[DFT-PBEsol] rhombohedral Nb2W5 [R-3m], under biaxial strain of +1% in the (0001) plane, other dimensions fixed: density of states within about 0.2 eV of the Fermi level = 0.394 states/eV per atom, energy relative to the unstrained cell = 6.171 meV/atom, mean in-plane stress, positive in tension = 6.018 GPa
[DFT-PBEsol] monoclinic TiTa2W3 [P2/m]: density of states within about 0.2 eV of the Fermi level = 0.971 states/eV per atom, shear modulus (Hill average) = 83.11 GPa, Young's modulus (Hill average) = 223.9 GPa, Drude plasma energy (mean over directions) = 6.444 eV, resistivity times mean free path, ρλ (mean over directions) = 7.044 10⁻¹⁶ Ω m², Poisson's ratio (Hill average) = 0.347
[hybrid DFT (HSE06)] tetragonal TaNb2Mo5 [I4/mmm], under biaxial strain of -1.5% in the (001) plane, other dimensions fixed: density of states within about 0.2 eV of the Fermi level = 0.438 states/eV per atom, energy relative to the unstrained cell = 14.47 meV/atom, mean in-plane stress, positive in tension = -9.878 GPa
[SG4] tetragonal V2PdCu [P4/mmm]: density of states within about 0.2 eV of the Fermi level = 1.051 states/eV per atom, mean Fermi velocity = 3.237 10⁵ m/s
[hybrid DFT (HSE06)] tetragonal Ni2CuAl [P4/mmm]: density of states within about 0.2 eV of the Fermi level = 0.170 states/eV per atom, mean Fermi velocity = 6.762 10⁵ m/s
[r2SCAN+D3(BJ)] orthorhombic V2Al [Cmcm]: density of states within about 0.2 eV of the Fermi level = 0.817 states/eV per atom
[OFR2] CoPdPt2N [P4/mmm]: density of states within about 0.2 eV of the Fermi level = 1.243 states/eV per atom, spin polarisation near the Fermi level = -41.71 %, largest spin moment on one atom = 1.507 μB
[r2SCAN+rVV10] tetragonal VCuZn6 [P4/mmm]: density of states within about 0.2 eV of the Fermi level = 0.377 states/eV per atom
[rSCAN] ThCr2Si2-type BaRh2As2: density of states within about 0.2 eV of the Fermi level = 0.664 states/eV per atom
[optB88-vdW] cubic IrRhAl2 [Fm-3m]: density of states within about 0.2 eV of the Fermi level = 0.370 states/eV per atom, mean Fermi velocity = 4.288 10⁵ m/s
[DFT-PBEsol] orthorhombic Ag2PbTe3 [Imm2]: density of states within about 0.2 eV of the Fermi level = 0.406 states/eV per atom, shear modulus (Hill average) = 9.86 GPa, Young's modulus (Hill average) = 27.48 GPa, Poisson's ratio (Hill average) = 0.394, longitudinal speed of sound in a polycrystal = 2.901 km/s, transverse speed of sound in a polycrystal = 1.215 km/s
[DFT (LDA)] orthorhombic ZrIr2 [Cmmm], lattice fixed to that of TiIr2: density of states within about 0.2 eV of the Fermi level = 0.511 states/eV per atom